Computed values

r²SCAN predicts that Tl₃MoF₆ (C2/m) has a volume per atom of 19.1 Å3/atom.
r2SCAN+rVV10 gives Th₂As₃S (Pmma) a volume per atom of 23.2 Å3/atom.